According to r²SCAN, CaTeO4 [P2/c] has a magnetic moment per atom of 0.00 μB per atom.
According to r²SCAN, orthorhombic LiI·H2O [Cmcm, No. 63] has a magnetic moment per atom of 0.00 μB per atom.
According to GGA-PBE, tetragonal Cs4LiTiO4 [I-4, No. 82] has a magnetic moment per atom of 0.00 μB per atom.
At the GGA-PBEsol level, MnNi2Cu2 [I4/mmm] shows a magnetic moment per atom of 0.00 μB per atom.
According to r²SCAN, tetragonal TiNiCu [I4mm, No. 107] has a magnetic moment per atom of 0.00 μB per atom.
At the r2SCAN+rVV10 level, rhombohedral Pb2HfGeO6 [R3, No. 146] shows a magnetic moment per atom of 0.00 μB per atom.
At the r2SCAN+rVV10 level, trigonal BaInGeH [P3m1, No. 156] shows a magnetic moment per atom of 0.00 μB per atom.
According to r²SCAN, orthorhombic BaAl2S4 [Cccm, No. 66] has a magnetic moment per atom of 0.00 μB per atom.
According to r²SCAN, trigonal NiAuSb2 [P-3m1, No. 164] has a magnetic moment per atom of 0.00 μB per atom.
At the r²SCAN level, tetragonal K2SrCl4 [I-42d, No. 122] shows a magnetic moment per atom of 0.00 μB per atom.
According to r2SCAN+rVV10, monoclinic CrRh2Te4 [C2/m, No. 12] has a magnetic moment per atom of 0.00 μB per atom.
According to GGA-PBEsol, orthorhombic CaSbO2I [Cmcm, No. 63] has a magnetic moment per atom of 0.00 μB per atom.
At the r2SCAN+rVV10 level, LiScZrTe4 [P3m1] shows a magnetic moment per atom of 0.00 μB per atom.
According to r2SCAN+rVV10, tetragonal BaSrF4 [P4/nmm, No. 129] has a magnetic moment per atom of 0.00 μB per atom.
According to r²SCAN, monoclinic Na3BaLaO4 [Pm, No. 6] has a magnetic moment per atom of 0.00 μB per atom.
According to r²SCAN, tetragonal La2MgNi2 [P4/mbm, No. 127] has a magnetic moment per atom of 0.00 μB per atom.
According to r2SCAN+rVV10, antiperovskite Lu3InN [Pm-3m] has a magnetic moment per atom of 0.00 μB per atom.
At the HSE06+D3 level, orthorhombic TlOBr [Pmmn, No. 59] shows a magnetic moment per atom of 0.00 μB per atom.
According to r²SCAN, tetragonal LiLa2Rh2 [P4/mbm, No. 127] (remark: the magnetic order is undecided) has a magnetic moment per atom of 0.08 μB per atom.
According to r²SCAN, tetragonal Lu5Pt2Ga [I4/mcm, No. 140] has a magnetic moment per atom of 0.00 μB per atom.
According to r2SCAN+rVV10, rhombohedral YAlO3 [R-3c, No. 167] has a magnetic moment per atom of 0.00 μB per atom.
According to r²SCAN, Hf2OsIr2Pt3 [C2/m] has a magnetic moment per atom of 0.03 μB per atom.
According to r2SCAN+rVV10, orthorhombic PbCu2SiS4 [Pmn21, No. 31] has a magnetic moment per atom of 0.00 μB per atom.
According to r2SCAN+rVV10, orthorhombic GdBrCl2 [Cmcm, No. 63] (remark: the magnetic order is undecided) has a magnetic moment per atom of 1.75 μB per atom.
According to r2SCAN+rVV10, rhombohedral PbCdO3 [R3c, No. 161] has a magnetic moment per atom of 0.00 μB per atom.
At the r²SCAN level, NdRh4Ga4 [P4/nmm] (remark: 4f moments left out) shows a magnetic moment per atom of 0.00 μB per atom.
At the r²SCAN level, orthorhombic Tb5Ni2Te2 [Cmcm, No. 63] (remark: 4f moments left out; the magnetic order is undecided) shows a magnetic moment per atom of 0.05 μB per atom.
At the GGA-PBE level, HfW [Pm-3m] shows a magnetic moment per atom of 0.00 μB per atom.
According to r²SCAN, orthorhombic CsTcO4 [Pnma, No. 62] has a magnetic moment per atom of 0.00 μB per atom.
At the GGA-PBE level, orthorhombic VPS [Immm, No. 71] shows a magnetic moment per atom of 0.19 μB per atom.
According to r²SCAN, rhombohedral PtSi53 [R3m, No. 160] has a magnetic moment per atom of 0.00 μB per atom.
According to r²SCAN, AcRh6GaGe3 [I4mm] has a magnetic moment per atom of 0.00 μB per atom.